bare bixbyite In2O3(111), ligand transfer O* + TiF4 → O-TiF3* + F*, which hands F to a top In atom (originally bonded to 5 O), 1.78 nm² cell
functional: transition-state theory on r2SCAN+rVV10
remark: not checked against measurements; a higher saddle may lie on the way; the ligand ends on another atom
log10 of the first-order rate constant in s⁻¹ for reaction of the adsorbed reactant at 150 °C: 7.8
log10 of the first-order rate constant in s⁻¹ for reaction of the adsorbed reactant at 250 °C: 9.0
log10 of the first-order rate constant in s⁻¹ for reaction of the adsorbed reactant at 350 °C: 9.8

otherwise H-terminated Si(001)-(2×1) with rebonded SB steps, reaction Br* + H* → HBr(g) (recombinative desorption) at the two atoms of the upper terrace's last dimer (Ge-Br and Ge-H), lateral cell area of 4.73 nm²
functional: transition-state theory on rev-vdW-DF2//r2SCAN+rVV10
remark: r2SCAN+rVV10 missed its lab check on barriers; a lower path may exist; the products lie above the transition state; the saddle may be that of another motion
log10 of k in 1/s for the activated step at a temperature of 400 °C: 1.4
log10 of k in 1/s for the activated step at a temperature of 600 °C: 4.4
log10 of k in 1/s for the activated step at a temperature of 800 °C: 6.3
log10 of k in 1/s for the activated step at a temperature of 1000 °C: 7.6

Au(111) at a terrace loading of 3.4 Cl/nm², etch step *AuCl2 + *Cl → AuCl3(g) (the Au is an adatom, and takes Cl from the terrace), A = 1.16 nm² per surface cell
functional: transition-state theory on rev-vdW-DF2//r2SCAN+rVV10
remark: not checked against measurements; the products lie above the transition state; the saddle may be that of another motion
log₁₀ k at 25 °C (k in s⁻¹, from the initial state): -4.5
log₁₀ k at 250 °C (k in s⁻¹, from the initial state): 2.6
log₁₀ k at 600 °C (k in s⁻¹, from the initial state): 6.3

InP(100)-(2×2), ending in P dimers with one H each, etch step *In + *PH + HCl(g) + H2O(g) → *In-Cl + *PH-H + H2O(g) (HCl splitting its H-Cl bond over In and PH, with H2O as the proton's relay), A = 1.39 nm² per surface cell
functional: transition-state theory on HSE06-D3(BJ)//r2SCAN+rVV10
remark: not checked against measurements; a lower path may exist
log10 of the first-order rate constant in s⁻¹ for reaction of the adsorbed reactant at 25 °C: -1.8
log10 of the first-order rate constant in s⁻¹ for reaction of the adsorbed reactant at 250 °C: 4.2
log10 of the first-order rate constant in s⁻¹ for reaction of the adsorbed reactant at 600 °C: 7.3

otherwise H-covered 4H-SiC(0001), reaction CH3* + H* → CH2* + H2(g) (elimination from an adsorbed fragment; the group's H leaves with the other site's H, and its C atom bonds to that site) at two neighbouring top atoms (Si-CH3 and Si-H), 0.98 nm² cell
functional: transition-state theory on HSE06-D3(BJ)//r2SCAN+rVV10
remark: not checked against measurements
decimal log of the per-second rate constant for surmounting the reaction barrier at 1100 °C: -0.6
decimal log of the per-second rate constant for surmounting the reaction barrier at 1350 °C: 1.5
decimal log of the per-second rate constant for surmounting the reaction barrier at 1600 °C: 3.1

Si(111) with one H bonded to every outermost Si atom, etch step (*Si)3SiH + H2O(g) + H2O(g) → (*Si)2SiH(OH) + *SiH + H2O(g) (H2O breaking the Si-Si back bond, with a second H2O as the proton's relay), A = 1.15 nm² per surface cell
functional: transition-state theory on rev-vdW-DF2//r2SCAN+rVV10
remark: r2SCAN+rVV10 missed its lab check on barriers
log10 of the first-order rate constant in s⁻¹ for reaction of the adsorbed reactant at 25 °C: -24.5
log10 of the first-order rate constant in s⁻¹ for reaction of the adsorbed reactant at 250 °C: -10.0
log10 of the first-order rate constant in s⁻¹ for reaction of the adsorbed reactant at 600 °C: -2.3

AlN(10-10) with full NH<sub>2</sub> coverage of the surface Al sites and full H coverage of the surface N sites (one per site), reaction N-H* + SiH3(NiPr2) → N-SiH3* + HNiPr2 (first ligand exchange), lateral cell area of 0.93 nm²
functional: transition-state theory on rev-vdW-DF2//r2SCAN+rVV10
remark: r2SCAN+rVV10 missed its lab check on barriers; a higher saddle may lie on the way
log₁₀ of the first-order rate constant for reaction from the adsorbed state, in s⁻¹, at 100 °C: 0.5
log₁₀ of the first-order rate constant for reaction from the adsorbed state, in s⁻¹, at 200 °C: 2.7
log₁₀ of the first-order rate constant for reaction from the adsorbed state, in s⁻¹, at 300 °C: 4.2
log₁₀ of the first-order rate constant for reaction from the adsorbed state, in s⁻¹, at 400 °C: 5.2

amorphous InGaZnO<sub>4</sub> surface with an OH density of 6.9 nm⁻², reaction O-Ta(NtBu)(NEt2)2* + H2O → O-Ta(NtBu)(NEt2)(OH)* + HNEt2 (co-reactant's ligand exchange; following O-H* + Ta(NtBu)(NEt2)3 → O-Ta(NtBu)(NEt2)2* + HNEt2; the grafted Ta is bonded to two O of the surface), lateral cell area of 1.16 nm²
functional: transition-state theory on r2SCAN+rVV10
remark: this method missed its lab check on barriers; a higher saddle may lie on the way; one patch of a glass that a learned potential made; the reference surface relaxed to a lower form
log₁₀ of the first-order rate constant for reaction from the adsorbed state, in s⁻¹, at 400 °C: 7.0